InGeGaTe3 (P3m1) was studied in DFT (LDA) (remark: doubtful: it includes the strain energy of another functional's geometry), where its E_f equals -0.16 eV/atom.

Within hybrid DFT (HSE06), SnSi5C4Ge2 (P3m1) is found to have an E_f of 0.35 eV/atom.

Within DFT (LDA), ScZr3C (Pm-3m) is found to have an E_f of -0.31 eV/atom.

Within MS1, LiHfRhGe (F-43m) is found to have an E_f of -0.81 eV/atom.

MgZn2Sn2Se5 (R3m) was studied in hybrid DFT (HSE06), where its E_f equals -0.61 eV/atom.

BaLa (Cmmm) was studied in DFT (r2SCAN), where its E_f equals 0.21 eV/atom.

Within DFT-PBEsol, CdSnGe2P4 (I-4) is found to have an E_f of 0.07 eV/atom.

Within DFT (r2SCAN), PbGe2Si5 (Pmm2) is found to have an E_f of 0.16 eV/atom.

SrYInSnO6 (R3) was studied in DFT-PBEsol, where its E_f equals -2.40 eV/atom.

Within DFT-PBEsol, HfWNb2C4 (Pmmm) is found to have an E_f of -0.55 eV/atom.

SnGeIn2S5 (R3m) was studied in rVV10, where its E_f equals -0.56 eV/atom.

Within PET-OMat-S (machine-learned potential), CrPdFe2Ni2 (Imm2) (remark: not the ground state) is found to have an E_f of 0.05 eV/atom.